Simulation summary

We ran DFT (r2SCAN) on BaSrI3Cl (R3m) and found that its formation energy is -2.28 eV per atom.